DFT results

monoclinic KPdI3 in P2/m by r²SCAN => ρ 3.95 g cm⁻³, energy above the convex hull of competing phases 49 meV per atom, cohesive energy 2.56 eV atom⁻¹